compound, case, functional, remark, ¹⁹⁵Pt dipolar hyperfine constant A_dip (A∥ = A_iso + 2A_dip) [MHz]
Si, "platinum-bismuth pair (Pt_Si–Bi_Si), charge 0, spin 1/2, about Cs symmetry, nucleus: Pt with 3 Si at 2.31 to 2.33 Å and 1 Bi at 2.65 Å, part of the defect and with the most spin", r2SCAN on HSE06 geometries, "transition-metal guests' couplings missed their lab check; the ground state is unsure; the orbital term is left out, and may be large; in a test radical the isotropic part was over 25% off the all-electron value", 117